Computed values

B3LYP-D4/C-PCM gives the second intermediate in the aqueous oxidation of the Si-H bond of Si(GeH3)(SiH3)(OH)-H (a cluster model of SiGe) by peracetic acid (3 further explicit waters, etchant at 1 mol/L, multistep oxidation; at this point: adduct) a length of the Si–H bond to the leaving group of 1.478 angstrom.